Simulation summary

- BiSbOS2 in P4/nmm, +3% biaxial strain in the (001) plane, other dimensions held: r2SCAN+D3(BJ) strain energy 24.28 meV atom⁻¹, avg. in-plane stress (+ = tension) 5.792 GPa
- 2H delafossite AgAlO2, -0.75% biaxial strain parallel to (11-20): r2SCAN+D3(BJ) strain energy 1.777 meV atom⁻¹, avg. in-plane stress (+ = tension) -3.537 GPa